First-principles data

AlB₅N₅Sb (Cm, No. 8) | PET-OMat-S+D3(BJ) (machine-learned potential) | formation energy: -0.84 eV per atom
MnZnO₂ (Cm, No. 8) | PET-OMat-S (machine-learned potential) (remark: doubtful) | elastic Debye temperature: 370.7 K